First-principles data

| Crystal | Space group | Case | Method | Result |
|---|---|---|---|---|
| Ga2NP | P3m1 | +1.2% uniaxial strain parallel to [0001] | PBEsol | DOS near EF (about ±0.2 eV) 0.093 states/eV per atom; energy relative to the unstrained structure 1.491 meV atom⁻¹; applied uniaxial stress (σ > 0 for tension) 2.584 GPa |
| Ga | Cmce | +0.5% biaxial strain in the (100) plane | PBE | DOS near EF (about ±0.2 eV) 0.226 states/eV per atom; average Fermi velocity 7.542 10⁵ m/s |